DFT (r2SCAN) run on Y2Pd6Si [Fm-3m] finished: yttrium electric field gradient (Vzz) = 0.00 ×10²¹ V/m², palladium electric field gradient (Vzz) = -5.45 ×10²¹ V/m², asymmetry parameter of the electric field gradient at Pd = 0.00, abs(CQ) for Pd = 87.0 MHz, highest Pd NQR frequency = 26.1 MHz, silicon electric field gradient (Vzz) = 0.00 ×10²¹ V/m²
DFT (r2SCAN) run on Zr2TiInN [P4/mmm] finished: zirconium electric field gradient (Vzz) = -12.0 ×10²¹ V/m², asymmetry parameter of the electric field gradient at Zr = 0.12, abs(CQ) for Zr = 51.0 MHz, highest Zr NQR frequency = 15.2 MHz, titanium electric field gradient (Vzz) = -9.63 ×10²¹ V/m², asymmetry parameter of the electric field gradient at Ti = 0.00
DFT (r2SCAN) run on CaMnOSe [Pnma] finished: calcium electric field gradient (Vzz) = -3.49 ×10²¹ V/m², asymmetry parameter of the electric field gradient at Ca = 0.45, abs(CQ) for Ca = 3.45 MHz, highest Ca NQR frequency = 0.723 MHz, manganese electric field gradient (Vzz) = -8.99 ×10²¹ V/m², asymmetry parameter of the electric field gradient at Mn = 0.40
DFT (r2SCAN) run on ordered YIn0.5Ga0.5 [P4/mmm] finished: gallium electric field gradient (Vzz) = -5.71 ×10²¹ V/m², asymmetry parameter of the electric field gradient at Ga = 0.00, abs(CQ) for Ga = 23.6 MHz, highest Ga NQR frequency = 11.8 MHz
r2SCAN+U run on Ti4CO5 [C2/m] finished: carbon electric field gradient (Vzz) = -0.38 ×10²¹ V/m², asymmetry parameter of the electric field gradient at C = 0.38
DFT (r2SCAN) run on Hf2Ni2Si3 [Cmcm] finished: nickel electric field gradient (Vzz) = 2.42 ×10²¹ V/m², asymmetry parameter of the electric field gradient at Ni = 0.44, abs(CQ) for Ni = 9.47 MHz, highest Ni NQR frequency = 4.89 MHz
DFT (r2SCAN) run on SrRhGa3 [I4mm] finished: strontium electric field gradient (Vzz) = 4.09 ×10²¹ V/m², asymmetry parameter of the electric field gradient at Sr = 0.00, abs(CQ) for Sr = 30.2 MHz, highest Sr NQR frequency = 5.03 MHz, rhodium electric field gradient (Vzz) = 0.43 ×10²¹ V/m², asymmetry parameter of the electric field gradient at Rh = 0.00
r2SCAN+rVV10 run on ZrTeS [P3m1] finished: sulfur electric field gradient (Vzz) = 0.76 ×10²¹ V/m², asymmetry parameter of the electric field gradient at S = 0.00, abs(CQ) for S = 1.28 MHz, highest S NQR frequency = 0.641 MHz
DFT (r2SCAN) run on Y4NiAl [F-43m] finished: nickel electric field gradient (Vzz) = 6.65 ×10²¹ V/m², asymmetry parameter of the electric field gradient at Ni = 0.00, abs(CQ) for Ni = 26.1 MHz, highest Ni NQR frequency = 13.0 MHz, aluminum electric field gradient (Vzz) = 1.17 ×10²¹ V/m², asymmetry parameter of the electric field gradient at Al = 0.00
DFT (r2SCAN) run on Sr5Au2Bi [I4/mcm] finished: bismuth electric field gradient (Vzz) = 4.55 ×10²¹ V/m², asymmetry parameter of the electric field gradient at Bi = 0.00, abs(CQ) for Bi = 46.4 MHz, highest Bi NQR frequency = 7.74 MHz
DFT (r2SCAN) run on CaGe2S4 [Pnma] finished: calcium electric field gradient (Vzz) = 1.18 ×10²¹ V/m², asymmetry parameter of the electric field gradient at Ca = 0.16, abs(CQ) for Ca = 1.17 MHz, highest Ca NQR frequency = 0.250 MHz
r2SCAN+U+rVV10 run on CsNiI3 [P63/mmc] finished: cesium electric field gradient (Vzz) = 3.46 ×10²¹ V/m², asymmetry parameter of the electric field gradient at Cs = 0.01, abs(CQ) for Cs = 0.287 MHz, highest Cs NQR frequency = 0.061 MHz, nickel electric field gradient (Vzz) = 0.43 ×10²¹ V/m², asymmetry parameter of the electric field gradient at Ni = 0.20
DFT (r2SCAN) run on FrZn2F6 [P-31m] finished: fluorine electric field gradient (Vzz) = 11.3 ×10²¹ V/m², asymmetry parameter of the electric field gradient at F = 0.54
DFT (r2SCAN) run on Ta5Mo4Mn [P4/mmm] finished: manganese electric field gradient (Vzz) = -3.39 ×10²¹ V/m², asymmetry parameter of the electric field gradient at Mn = 0.00, abs(CQ) for Mn = 27.0 MHz, highest Mn NQR frequency = 8.11 MHz
DFT (r2SCAN) run on Rb2PaSi3O9 [P63/m] finished: rubidium electric field gradient (Vzz) = 5.77 ×10²¹ V/m², asymmetry parameter of the electric field gradient at Rb = 0.00, abs(CQ) for Rb = 18.6 MHz, highest Rb NQR frequency = 9.31 MHz, silicon electric field gradient (Vzz) = 3.12 ×10²¹ V/m², asymmetry parameter of the electric field gradient at Si = 0.92
DFT (r2SCAN) run on ScRh6Ir [Fm-3m] finished: scandium electric field gradient (Vzz) = 0.00 ×10²¹ V/m², rhodium electric field gradient (Vzz) = -1.84 ×10²¹ V/m², asymmetry parameter of the electric field gradient at Rh = 0.74, iridium electric field gradient (Vzz) = 0.00 ×10²¹ V/m²
r2SCAN+rVV10 run on BiAuTe [P3m1] finished: bismuth electric field gradient (Vzz) = 6.31 ×10²¹ V/m², asymmetry parameter of the electric field gradient at Bi = 0.00, abs(CQ) for Bi = 64.3 MHz, highest Bi NQR frequency = 10.7 MHz, tellurium electric field gradient (Vzz) = 8.40 ×10²¹ V/m², asymmetry parameter of the electric field gradient at Te = 0.00
DFT (r2SCAN) run on Sr2ZnIn8 [P4/mmm] finished: zinc electric field gradient (Vzz) = -0.74 ×10²¹ V/m², asymmetry parameter of the electric field gradient at Zn = 0.00, abs(CQ) for Zn = 2.17 MHz, highest Zn NQR frequency = 0.652 MHz
r2SCAN+rVV10 run on Cs2Pu3Se6 [C2/m] finished: cesium electric field gradient (Vzz) = -10.7 ×10²¹ V/m², asymmetry parameter of the electric field gradient at Cs = 0.02, abs(CQ) for Cs = 0.886 MHz, highest Cs NQR frequency = 0.190 MHz
DFT (r2SCAN) run on Ac2ZnRhO6 [P21/c] finished: zinc electric field gradient (Vzz) = 0.66 ×10²¹ V/m², asymmetry parameter of the electric field gradient at Zn = 0.74, abs(CQ) for Zn = 1.94 MHz, highest Zn NQR frequency = 0.536 MHz, rhodium electric field gradient (Vzz) = -17.9 ×10²¹ V/m², asymmetry parameter of the electric field gradient at Rh = 0.02
r2SCAN+rVV10 run on Ba5RhBi2 [Pbam] finished: rhodium electric field gradient (Vzz) = -13.1 ×10²¹ V/m², asymmetry parameter of the electric field gradient at Rh = 0.03, bismuth electric field gradient (Vzz) = 12.3 ×10²¹ V/m², asymmetry parameter of the electric field gradient at Bi = 0.19, abs(CQ) for Bi = 126 MHz, highest Bi NQR frequency = 20.9 MHz
DFT (r2SCAN) run on Ta4WMn5 [P4/mmm] finished: tungsten electric field gradient (Vzz) = -1.27 ×10²¹ V/m², asymmetry parameter of the electric field gradient at W = 0.00
DFT (r2SCAN) run on Hf3ZrZn4 [P4/mmm] finished: zirconium electric field gradient (Vzz) = -0.71 ×10²¹ V/m², asymmetry parameter of the electric field gradient at Zr = 0.00, abs(CQ) for Zr = 3.01 MHz, highest Zr NQR frequency = 0.902 MHz
r2SCAN+rVV10 run on CsHoZnTe3 [Cmcm] finished: cesium electric field gradient (Vzz) = 3.81 ×10²¹ V/m², asymmetry parameter of the electric field gradient at Cs = 0.37, abs(CQ) for Cs = 0.316 MHz, highest Cs NQR frequency = 0.067 MHz, zinc electric field gradient (Vzz) = -2.66 ×10²¹ V/m², asymmetry parameter of the electric field gradient at Zn = 0.56